Task: estimate the HSE06, as a correction to r²SCAN+rVV10 result for the (110) surface of InN (Pm-3n).
Answer: HSE06 depth of the valence band maximum below the vacuum level 5.66 eV and EA (HSE06) 4.69 eV
Experimentally, InN (P63mc) has an electron affinity of 5.7 eV.

Task: estimate the HSE06, as a correction to r²SCAN result for Sc$_{2}$ZrO$_{5}$(10$\bar{1}$) (C2/c, no. 15) (against: GaAs) (remark: about 0.6 eV more on a face of like energy).
Answer: HSE06 depth of the valence band maximum below the vacuum level 7.97 eV and EA (HSE06) 2.42 eV

Task: estimate the HSE06, as a correction to r²SCAN+rVV10 result for the MgCuBa2O2TeF (001) surface (No. 129).
Answer: HSE06 depth of the valence band maximum below the vacuum level 1.48 eV and depth of the HSE06 conduction band edge below the vacuum level at the most stable surface -0.63 eV

Task: estimate the HSE06, as a correction to r²SCAN result for Gd$_{2}$MgHfO$_{6}$(111) (P2$_{1}$/c, no. 14) (against: GaAs).
Answer: HSE06 depth of the valence band maximum below the vacuum level 7.62 eV and EA (HSE06) 1.28 eV

Task: estimate the HSE06, as a correction to r²SCAN+rVV10 result for NaPtAsS$_{2}$(001) (P2$_{1}$, no. 4) (against: InP).
Answer: HSE06 depth of the valence band maximum below the vacuum level 4.89 eV and EA (HSE06) 2.32 eV

Q: What does HSE06, as a correction to r²SCAN give for the (-211) surface of PbNd6O4(PO4)4 (P-1) (against: InP) (remark: 4f levels left out)?
A: The HSE06 depth of the valence band maximum below the vacuum level is 7.21 eV.

Task: estimate the HSE06, as a correction to r²SCAN+rVV10 result for the (100) surface of K2CuP (Cmcm).
Answer: HSE06 depth of the valence band maximum below the vacuum level 1.77 eV and depth of the HSE06 conduction band edge below the vacuum level at the most stable surface -0.11 eV

Task: estimate the HSE06, as a correction to r²SCAN+rVV10 result for Bi$_{2}$Ni(TeO$_{6}$)(SeO$_{4}$)$_{2}$(0001) (P$\bar{3}$1c, no. 163).
Answer: HSE06 depth of the valence band maximum below the vacuum level 10.17 eV and depth of the HSE06 conduction band edge below the vacuum level at the most stable surface 8.46 eV